Simulation summary

Compound & Space group & Theory & Result & experiment \\
\hline
BaO$_{2}$H$_{2}$ & Cc, monoclinic & DFT (r2SCAN) & ρ 4.62 g/cc; E$_{hull}$ (compound itself excluded from the hull) 23 meV/atom; E$_{coh}$ 4.39 eV atom⁻¹ & BaO2H2 (monoclinic, P21/c): density 4.495 g/cm³ \\
Sr2Os3Si3 & P4/nmm & DFT (r2SCAN) & ρ 8.28 g/cc; E$_{hull}$ (compound itself excluded from the hull) -137 meV/atom; E$_{coh}$ 5.75 eV atom⁻¹; total DOS at the Fermi energy 0.42 per eV per atom & - \\
ICl & P2$_{1}$/c, monoclinic & r2SCAN+D4 & ρ 3.86 g/cc; E$_{hull}$ (compound itself excluded from the hull) -5 meV/atom & density 3.66 g/cm³ (β, 273 K) \\
Rh$_{2}$Mn$_{2}$B & P4/mmm, tetragonal & DFT (r2SCAN) & ρ 8.18 g/cc; E$_{hull}$ (compound itself excluded from the hull) 147 meV/atom; E$_{coh}$ 5.02 eV atom⁻¹; total DOS at the Fermi energy 0.21 per eV per atom & - \\
RuLa$_{2}$I$_{2}$ & P$\bar{3}$m1, trigonal & r2SCAN+rVV10 & ρ 6.09 g/cc; E$_{hull}$ (compound itself excluded from the hull) 190 meV/atom; E$_{coh}$ 4.61 eV atom⁻¹ & - \\
Cd$_{2}$AgPd & P4/mmm, tetragonal & DFT (r2SCAN) & ρ 10.22 g/cc; E$_{hull}$ (compound itself excluded from the hull) 4 meV/atom; E$_{coh}$ 2.54 eV atom⁻¹; total DOS at the Fermi energy 0.31 per eV per atom & - \\
MoMg$_{2}$O$_{5}$ & C2/c, monoclinic & DFT (PBE) & ρ 2.58 g/cc; E$_{hull}$ (compound itself excluded from the hull) 65 meV/atom; E$_{coh}$ 5.47 eV atom⁻¹ & - \\
CsAuO2 & I41/amd & DFT (r2SCAN) & ρ 5.61 g/cc; E$_{hull}$ (compound itself excluded from the hull) 41 meV/atom; E$_{coh}$ 3.30 eV atom⁻¹ & - \\
Sm2Ir2Cd & P4/mbm & DFT (r2SCAN) & ρ 11.91 g/cc; E$_{hull}$ (compound itself excluded from the hull) 101 meV/atom; total DOS at the Fermi energy 0.63 per eV per atom & - \\
MnLi$_{2}$SiO$_{4}$ & Cm, monoclinic & r2SCAN+U & ρ 3.15 g/cc & - \\
Ag2Ni5O12 & P-1 & DFT (r2SCAN) & ρ 5.61 g/cc; E$_{hull}$ (compound itself excluded from the hull) 61 meV/atom; E$_{coh}$ 4.03 eV atom⁻¹; total DOS at the Fermi energy 0.19 per eV per atom & - \\
Rb$_{2}$O & Pnma, orthorhombic & DFT (r2SCAN) & ρ 4.35 g/cc; E$_{hull}$ (compound itself excluded from the hull) 18 meV/atom; E$_{coh}$ 2.49 eV atom⁻¹ & Rb2O (Fm-3m): cohesive energy 179.8 kcal/mol (experimental atomization energy per formula unit); Rb2O (cubic, Fm-3m): density 4 g/cm³ (298 K) \\
Cs2V5O13 & I4mm & r2SCAN+U & ρ 3.38 g/cc; E$_{hull}$ (compound itself excluded from the hull) -6 meV/atom & density 3.39 g/cm³ (tetragonal) \\
Cu2Sb-type AlMnGe & - & r2SCAN+rVV10 & ρ 5.81 g/cc; E$_{hull}$ (compound itself excluded from the hull) 3 meV/atom; E$_{coh}$ 3.97 eV atom⁻¹; total DOS at the Fermi energy 0.30 per eV per atom & density 5.65 g/cm³ (tetragonal) \\
NaMnF5 & C2/c & r2SCAN+U & ρ 3.07 g/cc; E$_{hull}$ (compound itself excluded from the hull) 22 meV/atom & - \\
Ca2OsH6 & Fm-3m & DFT (r2SCAN) & ρ 4.89 g/cc; E$_{hull}$ (compound itself excluded from the hull) -257 meV/atom; E$_{coh}$ 3.63 eV atom⁻¹ & - \\
La$_{3}$BC$_{3}$ & P4/mmm, tetragonal & DFT (r2SCAN) & ρ 5.87 g/cc; E$_{hull}$ (compound itself excluded from the hull) 51 meV/atom; total DOS at the Fermi energy 0.184 per eV per atom & - \\
BAsO$_{3}$ & Fdd2, orthorhombic & DFT (r2SCAN) & ρ 2.53 g/cc; E$_{hull}$ (compound itself excluded from the hull) 66 meV/atom; E$_{coh}$ 5.36 eV atom⁻¹ & - \\
K2CoO3 & Cm & r2SCAN+rVV10 & ρ 2.93 g/cc; E$_{coh}$ 4.04 eV atom⁻¹ & - \\
Ir$_{6}$TaHf & P4/mmm, tetragonal & DFT (PBE) & ρ 20.46 g/cc; E$_{hull}$ (compound itself excluded from the hull) -14 meV/atom; E$_{coh}$ 8.06 eV atom⁻¹; total DOS at the Fermi energy 0.54 per eV per atom & - \\
BaPbAu2Cl4F2 & Cmm2 & DFT (r2SCAN) & ρ 6.27 g/cc; E$_{hull}$ (compound itself excluded from the hull) 45 meV/atom; E$_{coh}$ 3.65 eV atom⁻¹ & - \\
LiMnIO6 & P312 & DFT (r2SCAN) & ρ 4.72 g/cc; E$_{hull}$ (compound itself excluded from the hull) 17 meV/atom; E$_{coh}$ 3.78 eV atom⁻¹ & - \\
AlTiZr & P6$_{3}$/mmc, hexagonal & DFT (r2SCAN) & ρ 4.96 g/cc; E$_{hull}$ (compound itself excluded from the hull) 35 meV/atom; E$_{coh}$ 5.02 eV atom⁻¹; total DOS at the Fermi energy 0.93 per eV per atom & - \\
TaFePb$_{2}$O$_{6}$ & C2, monoclinic & r2SCAN+U & ρ 8.69 g/cc; E$_{hull}$ (compound itself excluded from the hull) 189 meV/atom; total DOS at the Fermi energy 0.10 per eV per atom & - \\